Relaxed structures from a DFT study of these cases:
- an O vacancy with added NH near the interface of amorphous HfO2 on amorphous In2O3
- an O vacancy near the interface of amorphous HfO2 on amorphous In2O3

They can include metastable forms and reference structures, such as a clean host or a free molecule. Learned potentials proposed many of the starting structures, and made any amorphous part.

A periodic cell (HHf40In52NO157, charge +4), relaxed in r2SCAN:
251
Lattice="11 0 0 0 11 0 0 0 26.2338" pbc="T T T"
O 10.88 9.44 0.051
O 5.849 9.424 0.23
Hf 5.506 5.449 0.33
Hf 7.721 8.116 0.306
O 0.015 4.485 0.376
O 9.533 7.167 0.377
In 9.813 0.199 0.605
O 1.068 0.739 0.553
O 7.719 0.784 0.628
O 3.841 6.426 0.6
In 1.761 5.669 0.782
O 2.737 3.622 0.955
O 2.888 9.615 1.209
In 5.739 0.286 1.368
In 0.78 2.829 1.389
In 4.415 8.234 1.544
O 3.788 1.222 1.556
O 6.448 7.186 1.688
O 8.652 9.347 1.728
O 9.896 1.929 1.861
In 7.939 2.862 2.042
In 10.693 8.336 2.009
O 5.604 4.56 2.087
O 1.5 7.296 2.188
In 2.166 0.119 2.51
O 6.13 1.953 2.594
In 4.21 3.017 2.673
O 1.034 4.756 2.851
O 8.267 4.726 2.994
O 0.22 10.189 3.115
O 5.612 10.088 3.198
O 1.383 1.929 3.267
In 7.487 9.141 3.409
In 6.498 5.899 3.473
O 4.285 7.419 3.5
In 10.159 5.314 3.612
O 10.024 7.432 3.809
In 10.294 1.382 3.902
In 2.376 6.435 3.863
O 8.263 1.987 4.073
O 3.517 4.452 4.155
O 2.701 10.528 4.529
In 6.36 0.927 4.561
O 4.385 1.948 4.632
In 1.597 3.571 4.64
O 7.173 7.522 4.557
O 10.459 3.395 4.732
In 4.246 9.01 4.904
O 7.902 10.432 4.962
In 0.813 9.575 5.088
O 6.432 4.954 5.416
O 2.25 8.035 5.367
In 8.323 3.542 5.518
O 1.317 5.547 5.569
O 10.731 0.46 5.707
O 9.244 5.444 5.679
In 8.979 7.477 5.709
In 4.809 3.671 5.802
In 3.239 0.84 6.145
O 6.723 2.344 6.225
O 5.12 10.64 6.176
O 1.871 2.534 6.439
O 10.382 8.874 6.517
O 4.637 7.865 6.683
In 9.02 10.543 6.676
In 10.804 4.904 6.984
In 2.658 6.71 7.048
In 6.043 6.291 7.122
O 4.199 5.149 7.241
O 7.579 7.856 7.231
O 9.688 3.081 7.437
In 0.37 1.562 7.535
O 4.246 2.293 7.474
O 1.916 10.855 7.62
In 6.047 1.339 7.889
In 5.76 9.297 7.875
O 7.447 10.736 8.1
O 1.584 5.002 8.154
O 10.113 6.44 8.267
O 10.177 0.075 8.414
In 3.002 3.592 8.513
O 7.311 5.138 8.605
In 0.414 9.244 8.588
O 1.768 7.673 8.683
O 4.772 10.92 9.042
In 8.314 7.123 9.089
O 5.906 7.625 9.153
In 8.737 3.5 9.319
O 1.562 2.141 9.382
In 2.721 0.306 9.588
O 6.665 2.377 9.621
In 0.684 6.056 9.707
O 9.595 8.818 9.715
In 8.695 10.799 9.974
O 10.447 4.383 10.06
O 4.077 4.204 10.172
In 6.075 4.483 10.19
O 1.389 9.969 10.466
O 9.39 1.81 10.613
In 5.654 0.832 10.874
O 6.781 10.052 10.909
In 0.417 2.868 11.078
O 7.93 7.241 11.2
In 5.857 8.019 11.159
O 7.857 4.278 11.311
O 3.663 1.039 11.35
O 1.671 4.744 11.546
O 0.46 7.155 11.474
O 5.735 5.862 11.826
In 9.663 8.266 11.824
O 3.757 7.515 11.915
In 1.955 8.619 11.906
In 3.654 5.3 11.955
O 9.124 10.326 12.052
In 8.367 2.6 12.363
O 6.744 1.302 12.574
O 1.002 1.576 12.799
O 10.273 3.653 12.88
In 0.16 5.52 12.906
In 7.626 5.801 12.854
In 3.114 2.064 13.049
O 4.465 3.587 13.167
O 5.987 8.773 13.185
In 7.311 10.388 13.229
O 9.417 6.797 13.441
O 0.181 9.018 13.361
In 10.552 10.995 13.351
O 3.011 9.156 13.65
O 9.282 1.604 14.017
O 3.803 5.923 14.133
Hf 4.491 7.91 14.12
O 1.581 3.937 14.242
O 7.277 3.884 14.229
Hf 0.141 2.652 14.623
O 6.351 6.466 14.635
O 3.676 0.92 14.674
O 8.751 9.438 14.695
Hf 5.293 4.373 14.825
O 0.675 6.422 14.75
In 2.225 10.411 15.017
Hf 10.361 8.044 15.147
O 0.516 0.536 15.234
O 7.006 0.497 15.207
Hf 2.279 5.43 15.457
Hf 7.996 2.385 15.557
O 9.739 3.729 15.636
O 4.872 9.418 15.698
O 1.187 8.721 15.812
O 3.576 3.877 15.948
Hf 5.075 0.698 16.181
O 5.937 2.723 16.182
O 9.116 6.531 16.213
O 3.45 7.204 16.279
Hf 7.144 6.805 16.489
N 3.813 9.902 16.503
Hf 8.2 10.31 16.532
O 9.285 1.027 16.593
O 0.932 2.543 16.644
O 5.63 5.403 16.775
H 4.129 6.75 16.816
O 9.912 9.196 16.95
O 7.082 8.626 17.089
Hf 9.438 4.793 17.299
O 1.832 5.217 17.405
Hf 0.166 0.873 17.46
O 8.086 3.284 17.456
Hf 2.142 8.402 17.507
O 3.642 1.29 17.576
O 6.296 0.002 17.681
Hf 2.64 3.208 17.678
O 3.926 9.53 17.906
Hf 6.296 4.029 18.028
O 0.434 7.383 18.11
O 1.391 10.255 18.126
O 7.685 5.65 18.22
O 4.48 3.446 18.575
O 8.532 10.343 18.699
O 10.666 4.548 18.799
O 10.119 1.62 19.031
O 1.579 1.727 18.98
Hf 10.018 8.711 18.996
Hf 6.577 9.48 19.002
Hf 3.025 0.198 19.226
O 5.673 7.662 19.221
O 2.792 7.303 19.328
Hf 1.201 5.938 19.418
O 8.297 7.9 19.486
O 2.252 4.058 19.616
Hf 0.286 2.993 20.126
O 6.145 4.502 20.12
O 4.781 10.062 20.175
Hf 7.048 6.503 20.316
Hf 8.912 0.589 20.353
O 10.465 10.056 20.417
O 7.183 1.79 20.556
Hf 4.219 3.556 20.56
O 0.087 7.504 20.601
O 3.854 1.544 20.666
Hf 4.111 8.098 20.661
O 7.192 10.183 20.947
O 2.144 10.524 20.989
O 8.552 5.177 21.112
O 0.374 4.94 21.199
O 9.621 2.491 21.307
Hf 5.731 0.624 21.585
O 5.419 6.942 21.567
Hf 7.518 3.507 21.751
O 1.252 2.486 21.857
O 3.326 4.718 21.907
Hf 0.814 9.273 21.941
Hf 9.944 6.449 22.043
O 7.888 7.477 22.036
O 2.66 8.024 22.087
O 5.436 2.779 22.174
O 9.127 0.166 22.335
Hf 2.53 0.985 22.682
O 4.264 10.872 22.732
O 10.005 8.515 22.791
Hf 8.069 9.512 22.884
Hf 1.417 4.357 22.993
O 6.484 4.871 22.977
O 0.704 0.247 23.07
Hf 10.209 1.698 23.192
O 0.664 6.375 23.257
O 6.756 0.294 23.434
O 8.214 2.79 23.473
Hf 6.517 6.812 23.508
O 6.147 8.838 23.547
Hf 4.498 4.355 23.596
O 3.027 2.741 23.725
O 10.843 3.522 23.934
O 9.227 6.187 24.006
O 1.17 8.942 23.98
O 4.623 6.384 24.057
Hf 2.614 7.222 24.073
O 2.59 5.141 24.429
Hf 5.002 10.215 24.547
O 2.933 0.369 24.772
Hf 10.473 7.827 24.828
O 8.499 8.935 24.825
O 9.399 1.06 24.936
O 3.559 8.838 24.953
Hf 7.423 1.719 25.064
In 9.458 4.549 25.29
O 5.435 1.053 25.514
O 5.046 3.817 25.466
O 6.901 6.506 25.489
O 1.298 7.245 25.685
Hf 1.851 9.945 25.739
In 3.532 2.17 25.824
O 7.878 3.476 26.156

A periodic cell (HHf40In52NO157, charge +6), relaxed in HSE06:
251
Lattice="11 0 0 0 11 0 0 0 26.2338" pbc="T T T"
O 7.786 3.733 0.041
O 10.836 9.546 0.016
Hf 7.676 8.174 0.311
O 5.742 9.421 0.314
O 0.053 4.53 0.384
Hf 5.767 5.405 0.378
O 4.021 6.34 0.438
O 9.531 7.266 0.37
In 1.886 5.63 0.5
O 0.996 0.851 0.589
In 9.748 0.279 0.685
O 7.658 0.973 0.751
O 2.725 3.663 0.97
O 2.739 9.731 1.094
In 4.072 8.19 1.336
In 5.688 0.31 1.464
In 0.758 2.894 1.452
O 3.76 1.284 1.626
O 6.656 6.988 1.588
O 8.595 9.472 1.661
In 10.828 8.286 1.906
O 9.871 1.996 1.97
O 1.706 7.219 1.971
In 7.893 2.865 2.13
O 5.627 4.538 2.148
In 2.111 0.162 2.501
O 6.106 1.96 2.714
In 4.235 3.037 2.741
O 0.992 4.725 2.898
O 0.284 10.066 3.039
O 8.218 4.679 3.205
O 1.319 1.938 3.314
O 4.354 7.455 3.321
O 5.632 10.195 3.31
In 7.524 9.31 3.383
In 6.364 6.026 3.472
In 10.157 5.315 3.62
In 2.404 6.383 3.734
O 10.141 7.407 3.704
In 10.267 1.521 4.034
O 3.52 4.5 4.143
O 8.245 2.035 4.17
O 7.238 7.625 4.412
O 2.701 10.553 4.526
In 1.643 3.571 4.643
In 6.34 0.969 4.67
O 4.35 2.02 4.7
In 4.267 9.043 4.788
O 10.476 3.471 4.916
In 0.826 9.54 5.007
O 7.928 10.492 4.993
O 2.299 8.006 5.173
In 8.119 3.761 5.349
O 6.334 5.087 5.402
O 1.349 5.566 5.527
In 8.974 7.533 5.563
O 10.768 0.439 5.707
O 9.235 5.519 5.708
In 4.787 3.707 5.864
In 3.247 0.851 6.161
O 5.122 10.701 6.168
O 6.685 2.478 6.284
O 1.881 2.522 6.432
O 10.395 8.846 6.436
O 4.65 7.933 6.587
In 9.064 10.533 6.677
In 10.838 4.762 6.82
In 2.665 6.701 6.876
O 7.611 7.864 7.138
O 4.166 5.207 7.214
In 5.992 6.353 7.162
O 4.244 2.31 7.534
In 0.411 1.559 7.576
O 9.9 3.081 7.708
O 1.959 10.87 7.662
In 5.746 9.393 7.799
In 6.085 1.431 7.983
O 1.545 4.932 8.103
O 7.478 10.794 8.077
O 10.219 0.04 8.412
O 1.651 7.634 8.416
O 9.894 5.912 8.477
In 0.542 9.347 8.527
In 2.986 3.59 8.55
O 7.254 5.171 8.607
In 8.292 7.177 8.976
O 5.925 7.719 9.056
O 4.81 10.92 9.079
O 1.605 2.083 9.417
In 9.103 3.985 9.402
In 0.69 6.121 9.518
In 2.808 0.305 9.635
O 9.729 8.72 9.584
O 6.515 2.288 9.814
In 8.74 10.823 9.94
O 4.133 4.382 10.052
In 6.153 4.356 10.167
O 1.569 9.832 10.419
O 9.462 1.798 10.625
O 10.788 4.479 10.562
O 6.859 10.066 10.868
In 5.618 0.792 11.004
O 8.011 7.214 11.091
In 5.961 7.958 11.056
In 0.452 2.555 11.153
O 7.988 4.22 11.269
O 0.728 6.97 11.404
O 3.64 1.035 11.462
In 9.847 8.137 11.611
O 5.835 5.81 11.802
O 2.027 4.046 11.939
In 3.777 5.171 11.933
O 3.841 7.4 11.884
In 2.078 8.549 11.923
O 9.25 10.177 11.976
In 8.425 2.501 12.361
In 0.267 5.207 12.62
O 6.824 1.164 12.694
In 7.697 5.729 12.79
O 0.959 1.325 12.888
O 10.311 3.44 13.005
In 7.433 10.236 13.049
In 2.984 2.254 13.06
O 6.105 8.672 13.058
O 4.645 3.488 13.205
O 9.519 6.67 13.219
O 0.264 8.855 13.202
In 10.527 10.805 13.463
O 3.156 9.022 13.723
Hf 4.635 7.678 13.932
O 9.225 1.452 14.078
O 3.831 5.787 14.125
O 7.351 3.858 14.201
O 1.656 3.58 14.414
O 0.745 6.197 14.48
O 6.41 6.396 14.558
O 3.649 0.946 14.715
O 8.957 9.43 14.747
Hf 0.11 2.428 14.751
Hf 5.374 4.383 14.809
Hf 10.407 7.71 14.808
In 2.292 10.329 14.967
O 0.55 0.317 15.301
Hf 2.26 5.228 15.416
O 6.985 0.581 15.601
Hf 8.037 2.437 15.593
O 9.806 3.727 15.689
O 5.358 8.492 15.832
O 0.99 8.593 15.768
O 3.642 3.814 16.021
O 9.038 6.604 16.061
Hf 4.974 1.009 16.163
O 5.972 2.831 16.214
N 4.839 9.692 16.243
O 3.203 6.966 16.344
Hf 7.033 6.995 16.485
Hf 8.412 10.409 16.521
O 9.426 1.18 16.592
O 3.52 9.564 16.627
O 0.999 2.317 16.7
O 5.616 5.513 16.755
H 3.981 6.632 16.817
Hf 9.444 4.89 17.246
O 1.61 5.01 17.316
O 7.58 8.715 17.29
O 5.494 10.222 17.338
Hf 1.948 8.241 17.425
O 8.057 3.435 17.455
O 10.148 9.84 17.475
Hf 0.172 0.698 17.607
O 3.679 1.207 17.688
Hf 2.591 3.148 17.696
Hf 6.276 4.185 18.038
O 0.215 7.226 18.041
O 7.705 5.833 18.193
O 1.63 10.059 18.334
O 4.485 3.474 18.575
O 7.883 10.908 18.613
O 10.55 4.473 18.826
O 5.67 7.588 19.024
O 10.099 1.539 19.123
O 1.537 1.683 19.067
O 2.676 7.155 19.148
Hf 9.967 8.606 19.05
Hf 6.548 9.458 19.071
Hf 2.936 0.237 19.444
Hf 1.084 5.8 19.372
O 2.212 4.027 19.604
O 8.153 8.159 19.678
O 4.478 9.837 19.883
O 6.124 4.584 20.117
Hf 0.197 2.954 20.184
Hf 7.045 6.548 20.314
O 10.32 10.013 20.349
Hf 8.762 0.7 20.376
Hf 4.011 7.946 20.442
O 0.045 7.483 20.545
Hf 4.213 3.59 20.555
O 3.928 1.582 20.694
O 7.114 1.92 20.657
O 6.99 10.296 21.026
O 8.528 5.258 21.105
O 0.32 4.913 21.18
O 1.897 10.758 21.227
O 9.522 2.549 21.352
O 5.421 7.04 21.442
Hf 5.723 0.823 21.811
Hf 7.489 3.624 21.821
Hf 0.758 9.156 21.806
O 1.156 2.478 21.925
O 3.282 4.758 21.875
O 2.6 8.107 21.876
Hf 9.91 6.456 22.107
O 7.849 7.505 22.111
O 5.4 2.911 22.245
O 9.164 0.195 22.354
O 9.975 8.524 22.74
O 4.211 10.955 22.771
Hf 2.418 1.066 22.877
Hf 8.051 9.568 22.904
Hf 1.395 4.393 22.984
O 6.423 5.009 22.963
O 0.771 6.466 23.06
Hf 10.118 1.802 23.326
Hf 6.339 6.971 23.446
O 6.732 0.468 23.548
O 8.145 2.927 23.56
Hf 4.444 4.462 23.601
O 6.125 8.993 23.574
O 2.987 2.867 23.748
O 0.72 0.626 23.796
O 4.447 6.529 23.815
O 1.123 9.085 23.837
O 10.764 3.675 23.913
Hf 2.531 7.34 23.959
O 9.391 6.247 24.062
O 2.526 5.23 24.463
Hf 4.945 10.306 24.625
Hf 10.429 7.97 24.827
O 8.499 9.031 24.81
O 3.074 0.51 24.878
O 3.451 8.948 24.908
O 9.272 1.227 25.062
Hf 7.332 1.903 25.183
O 5.119 3.849 25.407
In 9.463 4.654 25.378
O 6.869 6.63 25.352
O 5.435 1.105 25.641
O 1.237 7.303 25.57
Hf 1.72 10.192 25.61
In 3.589 2.287 25.894

A periodic cell (HHf40In52NO157, charge +5, net moment 1 μB), relaxed in HSE06:
251
Lattice="11 0 0 0 11 0 0 0 26.2338" pbc="T T T"
O 10.854 9.497 0.04
Hf 7.679 8.133 0.335
O 5.769 9.443 0.286
O 0.018 4.489 0.424
Hf 5.532 5.498 0.371
O 9.502 7.221 0.401
O 3.827 6.438 0.532
O 1.031 0.824 0.562
In 9.785 0.232 0.671
O 7.707 0.832 0.711
In 1.756 5.675 0.764
O 2.736 3.662 0.971
O 2.772 9.727 1.111
In 5.729 0.33 1.425
In 0.789 2.838 1.389
In 4.213 8.278 1.426
O 3.799 1.289 1.605
O 6.439 7.133 1.642
O 8.621 9.369 1.74
O 9.895 1.956 1.927
In 10.716 8.361 1.991
In 7.954 2.891 2.081
O 5.619 4.591 2.116
O 1.54 7.332 2.108
In 2.136 0.168 2.489
O 6.156 2.002 2.646
In 4.244 3.065 2.711
O 1.065 4.826 2.877
O 8.328 4.785 2.913
O 0.231 10.193 3.084
O 1.371 1.982 3.273
O 5.63 10.22 3.277
In 6.603 5.923 3.445
O 4.207 7.589 3.399
In 7.472 9.262 3.428
In 10.183 5.334 3.6
In 2.367 6.516 3.831
O 10.141 7.441 3.81
In 10.309 1.517 3.97
O 8.29 2.128 4.152
O 3.554 4.523 4.151
O 7.262 7.574 4.473
O 2.677 10.616 4.529
In 6.368 1.018 4.603
In 1.671 3.626 4.62
O 4.397 2.037 4.669
O 10.54 3.493 4.826
In 4.215 9.109 4.849
In 0.801 9.62 5.044
O 7.917 10.541 4.96
O 2.24 8.104 5.336
O 6.447 5.036 5.413
In 8.309 3.622 5.61
O 1.414 5.602 5.576
O 10.745 0.509 5.708
O 9.252 5.489 5.652
In 9.025 7.518 5.657
In 4.823 3.759 5.816
In 3.245 0.909 6.152
O 5.093 10.719 6.177
O 6.712 2.432 6.268
O 1.873 2.572 6.425
O 10.379 8.935 6.486
O 4.657 7.95 6.594
In 9.037 10.595 6.664
In 10.87 4.887 6.874
In 2.679 6.776 7.006
In 6.036 6.388 7.103
O 4.219 5.239 7.242
O 7.617 7.862 7.189
In 0.399 1.604 7.54
O 4.255 2.372 7.483
O 9.71 3.139 7.484
O 1.938 10.927 7.67
In 5.732 9.407 7.814
In 6.055 1.428 7.929
O 7.448 10.805 8.044
O 1.582 4.993 8.154
O 10.161 6.388 8.174
O 10.195 0.127 8.402
In 3.024 3.644 8.523
O 7.334 5.197 8.637
O 1.748 7.701 8.619
In 0.482 9.333 8.558
In 8.433 7.132 8.97
O 5.817 7.72 9.048
O 4.781 0.01 9.062
In 8.772 3.574 9.35
O 1.578 2.193 9.402
In 2.746 0.375 9.64
In 0.667 6.088 9.628
O 6.68 2.448 9.656
O 9.657 8.848 9.658
In 8.734 10.841 9.941
O 4.134 4.267 10.152
O 10.409 4.485 10.215
In 6.107 4.571 10.21
O 1.437 9.986 10.469
O 9.403 1.856 10.617
O 6.869 10.156 10.774
In 5.684 0.892 10.899
In 6.094 8.139 10.98
In 0.427 2.885 11.088
O 8.016 7.198 11.056
O 3.701 1.096 11.401
O 7.802 4.297 11.393
O 0.465 7.127 11.418
O 1.674 4.659 11.607
In 9.698 8.26 11.74
O 3.614 7.37 11.827
In 3.631 5.214 11.939
O 5.717 6.049 11.912
In 1.948 8.594 11.876
O 9.161 10.29 12.052
In 8.399 2.606 12.385
O 6.809 1.274 12.59
O 1.008 1.535 12.758
In 0.11 5.496 12.819
In 7.639 5.843 12.838
O 10.285 3.616 12.933
O 6.135 8.776 12.983
In 3.101 2.069 13.126
O 4.496 3.568 13.155
O 0.213 8.967 13.34
In 7.397 10.409 13.28
In 10.643 10.964 13.278
O 9.422 6.836 13.38
O 3.161 9.107 13.54
Hf 4.62 7.686 13.667
O 9.299 1.534 14.023
O 3.802 5.844 14.191
O 1.667 3.72 14.253
O 7.28 3.834 14.267
O 6.386 6.405 14.556
O 3.741 0.876 14.727
Hf 0.158 2.533 14.653
O 0.653 6.346 14.686
Hf 5.295 4.367 14.827
O 8.763 9.382 14.766
In 2.376 10.295 14.955
Hf 10.394 8.021 15.09
O 0.609 0.39 15.155
O 6.988 0.464 15.258
Hf 2.215 5.3 15.45
Hf 8.034 2.382 15.558
O 4.938 8.57 15.605
O 9.79 3.679 15.66
O 1.273 8.684 15.802
O 3.59 3.814 15.999
O 5.956 2.713 16.224
O 9.08 6.578 16.166
N 4.274 9.505 16.237
Hf 5.083 0.855 16.292
Hf 7.086 6.838 16.448
O 3.159 6.852 16.549
O 9.309 1.022 16.598
O 0.941 2.304 16.646
Hf 8.208 10.314 16.57
O 5.625 5.398 16.74
H 4.003 6.572 16.924
O 10.064 9.405 17.027
O 7.163 8.632 17.151
Hf 9.458 4.817 17.265
O 1.528 4.913 17.318
O 8.081 3.326 17.429
Hf 0.136 0.667 17.474
O 3.987 9.184 17.496
O 3.581 1.078 17.608
Hf 2.011 8.23 17.56
Hf 2.575 3.11 17.675
O 6.243 10.96 17.694
Hf 6.29 4.05 18.024
O 0.29 7.231 18.073
O 7.68 5.682 18.17
O 1.472 10.097 18.285
O 4.475 3.351 18.542
O 8.467 10.321 18.743
O 10.53 4.434 18.864
O 1.55 1.66 19.018
Hf 9.946 8.668 19.002
Hf 6.536 9.435 19.026
O 10.131 1.462 19.068
O 5.662 7.584 19.187
O 2.683 7.16 19.322
Hf 2.924 0.17 19.398
Hf 1.085 5.779 19.412
O 8.223 7.915 19.543
O 2.231 3.999 19.589
O 4.563 9.886 20.032
O 6.123 4.484 20.091
Hf 0.224 2.89 20.157
Hf 7.043 6.469 20.331
Hf 8.878 0.554 20.408
O 10.428 9.949 20.416
Hf 4.217 3.519 20.534
O 7.18 1.778 20.6
O 0.036 7.423 20.57
Hf 4.072 7.944 20.58
O 3.883 1.516 20.669
O 7.085 10.192 20.98
O 8.527 5.157 21.131
O 0.339 4.854 21.185
O 1.945 10.635 21.199
O 9.585 2.437 21.329
O 5.419 6.901 21.541
Hf 5.721 0.68 21.69
Hf 7.501 3.498 21.79
O 1.186 2.411 21.907
O 3.314 4.683 21.868
Hf 0.785 9.051 21.855
O 2.645 8.02 22.013
Hf 9.912 6.396 22.097
O 7.863 7.449 22.08
O 5.433 2.787 22.178
O 9.207 0.105 22.377
Hf 2.467 0.996 22.839
O 9.98 8.458 22.778
O 4.234 10.883 22.752
Hf 8.045 9.501 22.914
Hf 1.416 4.34 22.978
O 6.457 4.887 22.981
O 0.746 6.394 23.102
Hf 10.184 1.722 23.299
O 6.747 0.329 23.467
O 8.191 2.793 23.503
Hf 6.426 6.848 23.493
Hf 4.466 4.388 23.593
O 6.125 8.871 23.571
O 0.777 0.519 23.747
O 3.026 2.787 23.739
O 10.801 3.592 23.927
O 1.121 8.977 23.909
O 4.544 6.43 23.983
O 9.332 6.188 24.064
Hf 2.558 7.241 24.059
O 2.569 5.154 24.406
Hf 4.973 10.254 24.598
O 8.476 8.957 24.832
O 3.107 0.454 24.87
Hf 10.43 7.89 24.857
O 3.47 8.9 24.926
O 9.343 1.105 25.02
Hf 7.411 1.78 25.139
In 9.477 4.577 25.354
O 6.874 6.545 25.448
O 5.066 3.871 25.458
O 5.477 1.088 25.579
O 1.207 7.178 25.614
Hf 1.758 10.135 25.609
In 3.602 2.259 25.878
O 7.89 3.526 26.198

A periodic cell (Hf40In52O158), relaxed in r2SCAN:
250
Lattice="11 0 0 0 11 0 0 0 26.2338" pbc="T T T"
O 5.872 9.463 0.158
O 9.533 7.213 0.306
Hf 7.701 8.173 0.256
O 0.08 4.562 0.375
Hf 5.68 5.446 0.384
In 1.897 5.701 0.514
O 3.996 6.436 0.524
O 1.03 0.826 0.592
In 9.803 0.272 0.703
O 7.686 0.918 0.737
O 2.744 3.687 0.985
O 2.834 9.649 1.098
In 5.707 0.311 1.401
In 0.767 2.923 1.468
In 4.394 8.277 1.531
O 3.766 1.269 1.6
O 6.507 7.147 1.603
O 8.631 9.402 1.653
In 10.744 8.291 1.915
O 9.843 2.042 1.959
O 1.563 7.207 2.014
In 7.859 2.96 2.147
O 5.664 4.492 2.122
In 2.111 0.127 2.471
O 6.123 1.891 2.721
In 4.219 3.017 2.737
O 0.984 4.704 2.911
O 8.243 4.89 2.885
O 5.422 9.848 2.963
O 0.221 10.118 3.002
O 1.319 1.923 3.309
In 7.429 9.27 3.326
O 4.332 7.293 3.447
In 6.403 5.97 3.5
In 10.117 5.311 3.617
In 2.362 6.384 3.743
O 10.109 7.438 3.75
In 10.214 1.544 4.012
O 8.212 2.244 4.228
O 3.527 4.469 4.153
O 7.155 7.633 4.455
O 2.662 10.555 4.497
In 6.363 1.059 4.724
O 4.359 1.992 4.699
In 1.635 3.558 4.657
In 4.212 8.993 4.811
O 10.488 3.488 4.923
O 7.897 10.572 4.854
In 0.763 9.562 4.999
O 2.238 8.032 5.185
O 6.401 5.011 5.442
O 1.367 5.574 5.538
In 8.933 7.559 5.577
O 10.675 0.46 5.696
O 9.217 5.539 5.679
In 8.233 3.667 5.781
In 4.774 3.702 5.88
O 5.103 10.626 6.078
In 3.211 0.819 6.165
O 6.656 2.422 6.398
O 1.844 2.526 6.455
O 10.349 8.878 6.471
O 4.585 7.888 6.632
In 8.957 10.527 6.67
In 10.838 4.872 6.844
In 2.657 6.726 6.914
O 7.577 7.906 7.142
O 4.143 5.176 7.249
In 5.983 6.327 7.184
In 0.316 1.583 7.549
O 4.19 2.275 7.524
O 9.693 3.159 7.561
O 1.873 10.875 7.633
In 5.694 9.357 7.827
In 6.002 1.396 8.075
O 1.518 4.962 8.126
O 7.39 10.764 8.085
O 10.101 0.108 8.412
O 1.576 7.673 8.403
O 9.851 5.982 8.482
In 0.43 9.378 8.527
In 2.937 3.572 8.564
O 7.24 5.116 8.585
In 8.209 7.224 9.045
O 5.947 7.667 9.069
O 4.697 10.887 9.063
O 1.494 2.103 9.393
In 9.053 3.976 9.432
In 2.698 0.315 9.645
In 0.661 6.162 9.556
O 9.63 8.793 9.617
O 6.493 2.266 9.869
In 8.627 10.854 10.01
O 4.073 4.252 10.109
In 6.095 4.345 10.177
O 1.411 9.887 10.427
O 10.76 4.487 10.532
O 9.404 1.871 10.618
O 6.718 10.039 10.876
In 5.519 0.774 11.051
In 5.718 7.979 11.105
In 0.42 2.58 11.199
O 7.934 7.314 11.158
O 7.952 4.275 11.297
O 3.627 7.356 11.284
O 0.617 7.015 11.422
O 3.534 1.065 11.469
O 5.785 5.84 11.685
In 9.783 8.222 11.672
In 3.735 5.313 11.927
In 2.064 8.544 11.88
O 1.992 4.108 11.95
O 9.091 10.232 12.063
In 8.356 2.552 12.416
O 6.782 1.187 12.638
In 0.257 5.269 12.669
In 7.641 5.846 12.735
O 0.951 1.352 12.935
O 10.301 3.487 13.002
In 2.98 2.346 13.104
O 5.883 8.687 13.094
O 4.635 3.581 13.152
O 0.245 8.926 13.197
In 7.255 10.243 13.221
O 9.526 6.698 13.255
O 3.149 8.924 13.642
In 10.4 10.811 13.575
O 9.24 1.492 14.089
O 3.972 5.955 14.108
O 7.331 3.659 14.196
O 1.662 3.734 14.472
O 6.529 6.181 14.517
O 0.824 6.28 14.48
Hf 4.743 7.904 14.581
O 3.627 1.012 14.712
Hf 0.157 2.517 14.73
In 2.248 10.382 14.739
Hf 5.436 4.33 14.797
O 8.985 9.393 14.779
Hf 10.424 7.739 14.859
O 0.536 0.417 15.331
O 6.94 0.394 15.262
Hf 2.435 5.475 15.431
Hf 7.981 2.282 15.606
O 9.748 3.631 15.699
O 6.434 8.467 15.666
O 0.979 8.69 15.704
O 4.514 9.662 15.807
O 3.671 3.92 15.999
O 9.181 6.468 16.076
Hf 4.986 0.704 16.231
O 3.3 7.273 16.181
O 5.948 2.646 16.262
Hf 7.202 6.892 16.46
O 3.318 9.936 16.613
Hf 8.164 10.209 16.552
O 9.199 0.992 16.659
O 0.923 2.389 16.746
O 5.788 5.408 16.725
Hf 9.44 4.774 17.276
O 1.724 5.166 17.325
Hf 2.006 8.3 17.317
O 10.181 9.799 17.279
Hf 0.09 0.646 17.528
O 8.07 3.303 17.492
Hf 2.599 3.206 17.618
O 8.005 8.444 17.609
O 6.2 10.679 17.625
O 3.712 1.294 17.724
Hf 6.309 4.083 18.039
O 0.237 7.309 18.02
O 7.772 5.69 18.325
O 1.6 10.113 18.305
O 4.449 3.564 18.564
O 10.624 4.478 18.808
Hf 9.868 8.695 18.93
O 8.376 10.504 18.869
O 5.752 7.585 19.046
O 10.112 1.595 19.098
O 1.556 1.7 19.078
O 2.716 7.209 19.122
Hf 6.636 9.445 19.114
Hf 2.946 0.261 19.347
Hf 1.109 5.891 19.322
O 2.216 4.055 19.588
O 4.492 9.833 19.829
O 8.287 8.018 19.953
Hf 0.268 2.974 20.151
O 6.137 4.479 20.159
Hf 7.078 6.484 20.304
O 10.453 10.026 20.345
Hf 8.918 0.651 20.422
Hf 4.068 7.945 20.396
Hf 4.189 3.58 20.528
O 0.095 7.478 20.526
O 7.197 1.848 20.648
O 3.975 1.575 20.662
O 8.554 5.199 21.139
O 6.973 10.241 21.076
O 0.342 4.934 21.183
O 1.95 10.754 21.224
O 9.609 2.543 21.381
O 5.433 6.98 21.451
Hf 0.795 9.138 21.726
Hf 5.735 0.805 21.767
Hf 7.512 3.571 21.802
O 1.237 2.501 21.914
O 3.289 4.742 21.898
O 2.667 8.076 21.86
Hf 9.923 6.479 22.031
O 7.866 7.428 22.229
O 5.422 2.862 22.26
O 9.207 0.157 22.401
O 9.996 8.535 22.697
O 4.234 10.941 22.743
Hf 2.426 1.031 22.858
Hf 8.049 9.519 22.871
Hf 1.391 4.408 22.98
O 6.445 4.949 22.996
O 0.771 6.491 23.075
Hf 10.153 1.804 23.337
O 6.747 0.423 23.542
O 8.165 2.876 23.545
Hf 6.348 6.917 23.459
Hf 4.465 4.409 23.592
O 6.13 8.94 23.562
O 0.739 0.641 23.787
O 3.017 2.832 23.778
O 1.157 9.097 23.784
O 10.789 3.67 23.94
O 4.459 6.472 23.857
Hf 2.568 7.334 23.912
O 9.437 6.246 24.031
O 2.505 5.228 24.481
Hf 4.986 10.308 24.587
Hf 10.466 7.963 24.759
O 3.508 8.925 24.832
O 8.53 9.028 24.791
O 3.082 0.446 24.882
O 9.319 1.211 25.074
Hf 7.377 1.865 25.173
In 9.454 4.707 25.408
O 6.905 6.568 25.38
O 5.063 3.9 25.45
O 5.439 1.152 25.605
O 1.3 7.4 25.559
Hf 1.796 10.06 25.627
In 3.545 2.268 25.883
O 7.797 3.678 26.227
O 10.857 9.528 26.221
